Compound & Symmetry & Method & Remark & E_mix (ref. Ge3SiO8 and Sn3SiO8, both C2) [meV per atom] \\
\hline
SnGe2SiO8 & C2 & DFT (r2SCAN) & doubtful: the cell and its end members may not have kept one structure & 45.19 \\